Simulation summary

Task: estimate the r²SCAN+U+rVV10 shifted to the HSE06 gap result for NiPt(NH<sub>3</sub>)<sub>4</sub>(C<sub>2</sub>O<sub>4</sub>)<sub>2</sub>·4H<sub>2</sub>O [I222, no. 23].
Answer: static index of refraction (electronic only) 1.60, optical permittivity ε<sub>opt</sub> 2.56, 589 nm refractive index 1.62, birefringence in the long-wavelength limit 0.176, birefringence at 589 nm 0.189 and reciprocal dispersive power 48

Q: What does r²SCAN+U shifted to the HSE06 gap give for TiVO<sub>4</sub> [I4<sub>1</sub>md, no. 109]?
A: The static index of refraction (electronic only) is 2.53, the optical permittivity ε<sub>opt</sub> is 6.39, the 589 nm refractive index is 2.71, the birefringence in the long-wavelength limit is 0.011, the birefringence at 589 nm is 0.029 and the photon energy at which the direct absorption coefficient reaches 1 μm⁻¹ is 2.39 eV.

Task: estimate the r²SCAN+rVV10 shifted to the HSE06 gap result for NaPuSn<sub>2</sub>Cl<sub>8</sub> [P-1, no. 2].
Answer: static index of refraction (electronic only) 1.84, optical permittivity ε<sub>opt</sub> 3.37, 589 nm refractive index 1.87, birefringence in the long-wavelength limit 0.053, birefringence at 589 nm 0.058 and reciprocal dispersive power 32

Q: What does r²SCAN+U+rVV10 shifted to the HSE06 gap give for FeBr2·4H2O [P21/c]?
A: The static index of refraction (electronic only) is 1.68, the optical permittivity ε<sub>opt</sub> is 2.81, the 589 nm refractive index is 1.70, the birefringence in the long-wavelength limit is 0.076, the birefringence at 589 nm is 0.080 and the reciprocal dispersive power is 40.

Task: estimate the r²SCAN shifted to the HSE06 gap result for Pr<sub>3</sub>Si<sub>6</sub>N<sub>11</sub> [P4bm, no. 100].
Answer: static index of refraction (electronic only) 2.20, optical permittivity ε<sub>opt</sub> 4.84, 589 nm refractive index 2.26, birefringence in the long-wavelength limit 0.061, birefringence at 589 nm 0.064 and reciprocal dispersive power 29

Q: What does r²SCAN shifted to the HSE06 gap give for Ba<sub>2</sub>PtNpO<sub>6</sub> [C2/m, no. 12]?
A: The static index of refraction (electronic only) is 2.33, the optical permittivity ε<sub>opt</sub> is 5.41, the 589 nm refractive index is 2.54, the birefringence in the long-wavelength limit is 0.254, the birefringence at 589 nm is 0.464 and the photon energy at which the direct absorption coefficient reaches 1 μm⁻¹ is 2.56 eV.

Q: What does r²SCAN shifted to the HSE06 gap give for Ba2UOsO8 [P-1]?
A: The static index of refraction (electronic only) is 2.07, the optical permittivity ε<sub>opt</sub> is 4.29, the 589 nm refractive index is 2.17, the birefringence in the long-wavelength limit is 0.310, the birefringence at 589 nm is 0.410 and the photon energy at which the direct absorption coefficient reaches 1 μm⁻¹ is 2.01 eV.

Task: estimate the r²SCAN+rVV10 shifted to the HSE06 gap result for Tl2Ba2S3 [C2/m].
Answer: static index of refraction (electronic only) 2.64, optical permittivity ε<sub>opt</sub> 6.95, 589 nm refractive index 3.04, birefringence in the long-wavelength limit 0.148, birefringence at 589 nm 0.358 and photon energy at which the direct absorption coefficient reaches 1 μm⁻¹ 2.17 eV

Task: estimate the r²SCAN shifted to the HSE06 gap result for CaHfWO6 [P-31c].
Answer: static index of refraction (electronic only) 2.03, optical permittivity ε<sub>opt</sub> 4.14, 589 nm refractive index 2.08, birefringence in the long-wavelength limit 0.130, birefringence at 589 nm 0.141 and reciprocal dispersive power 28

Q: What does r²SCAN+rVV10 shifted to the HSE06 gap give for Cs<sub>2</sub>AuHgCl [P4/nmm, no. 129]?
A: The static index of refraction (electronic only) is 2.81, the optical permittivity ε<sub>opt</sub> is 7.89, the 589 nm refractive index is 2.86, the birefringence in the long-wavelength limit is 0.367, the birefringence at 589 nm is 0.855 and the photon energy at which the direct absorption coefficient reaches 1 μm⁻¹ is 1.32 eV.

Q: What does r²SCAN+rVV10 shifted to the HSE06 gap give for LiGeSbF<sub>6</sub> [P3, no. 143]?
A: The static index of refraction (electronic only) is 1.67, the optical permittivity ε<sub>opt</sub> is 2.78, the 589 nm refractive index is 1.69, the birefringence in the long-wavelength limit is 0.072, the birefringence at 589 nm is 0.082 and the reciprocal dispersive power is 36.

Q: What does r²SCAN shifted to the HSE06 gap give for YAgSeS [Cmm2, no. 35]?
A: The static index of refraction (electronic only) is 2.66, the optical permittivity ε<sub>opt</sub> is 7.09, the 589 nm refractive index is 2.93, the birefringence in the long-wavelength limit is 0.089, the birefringence at 589 nm is 0.062 and the photon energy at which the direct absorption coefficient reaches 1 μm⁻¹ is 2.49 eV.

Q: What does r²SCAN shifted to the HSE06 gap give for double perovskite Ba2ScNbO6 [Fm-3m]?
A: The static index of refraction (electronic only) is 2.11, the optical permittivity ε<sub>opt</sub> is 4.47, the 589 nm refractive index is 2.17, the reciprocal dispersive power is 28, the photon energy at which the direct absorption coefficient reaches 1 μm⁻¹ is 4.47 eV and the calculated excess of the optical onset over the energy gap is 0.24 eV.

Q: What does r²SCAN+rVV10 shifted to the HSE06 gap give for Sr3SbAs [P21/c]?
A: The static index of refraction (electronic only) is 2.90, the optical permittivity ε<sub>opt</sub> is 8.41, the 589 nm refractive index is 3.87, the birefringence in the long-wavelength limit is 0.047, the birefringence at 589 nm is 0.276 and the photon energy at which the direct absorption coefficient reaches 1 μm⁻¹ is 1.39 eV.

Q: What does r²SCAN+rVV10 shifted to the HSE06 gap give for Rb2Ag2ZrSe4 [C222]?
A: The static index of refraction (electronic only) is 2.31, the optical permittivity ε<sub>opt</sub> is 5.32, the 589 nm refractive index is 2.47, the birefringence in the long-wavelength limit is 0.029, the birefringence at 589 nm is 0.025 and the reciprocal dispersive power is 9.3.

Q: What does r²SCAN+rVV10 shifted to the HSE06 gap give for C<sub>12</sub>H<sub>14</sub>N<sub>2</sub>O [P-1, no. 2]?
A: The static index of refraction (electronic only) is 1.81, the optical permittivity ε<sub>opt</sub> is 3.29, the 589 nm refractive index is 1.94, the birefringence in the long-wavelength limit is 0.507, the birefringence at 589 nm is 0.650 and the photon energy at which the direct absorption coefficient reaches 1 μm⁻¹ is 2.24 eV.

Task: estimate the r²SCAN+U shifted to the HSE06 gap result for CoPaO<sub>4</sub> [P4/nbm, no. 125].
Answer: static index of refraction (electronic only) 2.39, optical permittivity ε<sub>opt</sub> 5.73, 589 nm refractive index 2.54, birefringence in the long-wavelength limit 0.006, birefringence at 589 nm 0.002 and reciprocal dispersive power 11

Task: estimate the r²SCAN shifted to the HSE06 gap result for K<sub>2</sub>PdF<sub>6</sub> [P-3m1, no. 164].
Answer: static index of refraction (electronic only) 1.63, optical permittivity ε<sub>opt</sub> 2.66, 589 nm refractive index 1.66, birefringence in the long-wavelength limit 0.045, birefringence at 589 nm 0.049 and reciprocal dispersive power 34

Task: estimate the r²SCAN shifted to the HSE06 gap result for LaAlV<sub>2</sub>O<sub>8</sub> [P-3m1, no. 164].
Answer: static index of refraction (electronic only) 1.98, optical permittivity ε<sub>opt</sub> 3.92, 589 nm refractive index 2.03, birefringence in the long-wavelength limit 0.025, birefringence at 589 nm 0.020 and reciprocal dispersive power 28

Task: estimate the r²SCAN+U shifted to the HSE06 gap result for rutile NiF<sub>2</sub> [P4<sub>2</sub>/mnm, no. 136].
Answer: static index of refraction (electronic only) 1.55, optical permittivity ε<sub>opt</sub> 2.41, 589 nm refractive index 1.57, birefringence in the long-wavelength limit 0.027, birefringence at 589 nm 0.027 and reciprocal dispersive power 66
As measured, it has a refractive index of 1.56.

Task: estimate the r²SCAN shifted to the HSE06 gap result for Al<sub>3</sub>Pu(BO<sub>3</sub>)<sub>4</sub> [C2, no. 5].
Answer: static index of refraction (electronic only) 1.72, optical permittivity ε<sub>opt</sub> 2.94, 589 nm refractive index 1.73, birefringence in the long-wavelength limit 0.058, birefringence at 589 nm 0.060 and reciprocal dispersive power 74

Task: estimate the r²SCAN+U shifted to the HSE06 gap result for Mn<sub>2</sub>Nb<sub>3</sub>VO<sub>12</sub> [Pc, no. 7].
Answer: static index of refraction (electronic only) 2.39, optical permittivity ε<sub>opt</sub> 5.69, 589 nm refractive index 2.62, birefringence in the long-wavelength limit 0.142, birefringence at 589 nm 0.209 and photon energy at which the direct absorption coefficient reaches 1 μm⁻¹ 2.29 eV

Q: What does r²SCAN+U shifted to the HSE06 gap give for MnSeO4 [Cmcm]?
A: The static index of refraction (electronic only) is 1.81, the optical permittivity ε<sub>opt</sub> is 3.26, the 589 nm refractive index is 1.84, the birefringence in the long-wavelength limit is 0.015, the birefringence at 589 nm is 0.010 and the reciprocal dispersive power is 35.

Q: What does r²SCAN shifted to the HSE06 gap give for rutile-type ZrO<sub>2</sub>?
A: The static index of refraction (electronic only) is 2.06, the optical permittivity ε<sub>opt</sub> is 4.25, the 589 nm refractive index is 2.11, the birefringence in the long-wavelength limit is 0.112, the birefringence at 589 nm is 0.117 and the reciprocal dispersive power is 36.
In experiments on ZrO2 (baddeleyite, P21/c), the size of the birefringence is 0.07 (greatest minus least index). In experiments on ZrO2 (phase not stated), the refractive index is 2.05 (at 525 nm, approximate, for 500-550 nm) and the electronic permittivity is 4.8 (from refractive index squared).